First-principles data

formula, space group, system, theory, remark, mean electron effective mass [m_e]
ScKSTe, Pmm2, -, PBEsol, doubtful, 1.59
HfSSe, C2/m, -, LDA, doubtful, 0.44
ZrWO5, I4mm, -, PBEsol, -, 0.42
Zn₃Be₂S₄Se, R3m, uniaxial [11-20] strain of +1.6%, PBEsol, -, 0.21